Simulation summary

Within r²SCAN, Ag migration by the interstitial mechanism in rutile GeO2 (P42/mnm) (path: the lowest for long-range travel along one line, charge +2) (remark: the supercell may bias an open shell's anisotropy; not checked against measurements) is found to have a biaxial strain sensitivity of the activation energy for migration, (001) plane, tension positive of -7 meV/% and a strain derivative of the migration barrier for uniaxial stress along [100] (tensile strain positive) of -2 meV/%.
Chromium interstitial migration in theta-Al2O3 (No. 12) (path: the lowest for long-range travel along one line, charge 0) was studied in GGA-PBEsol (remark: a rival form or path lies close; the supercell may bias an open shell's anisotropy; not checked against measurements), where its biaxial strain sensitivity of the activation energy for migration, (001) plane, tension positive equals 22 meV/% and its strain derivative of the migration barrier for uniaxial stress along [100] (tensile strain positive) equals 1 meV/%.